At the rev-vdW-DF2 level, the band of the Hf-O stretch of OH bonded to Hf (mixed with the bend of OH bonded to Hf; the higher in wavenumber of 2 such; one mode per cell) at the reacting site before the step Hf-O-H* + ZrCl4 → Hf-O-ZrCl3* + HCl (earlier: HfCl4 binds at O-H and loses Cl as HCl, then H2O replaces the grafted group's Cl with OH, releasing HCl (three times)) on α-cristobalite SiO2(101) with 4.9 single silanols per nm² (1.6 nm² cell) shows an average bond length for the stretching mode of 1.998 Å.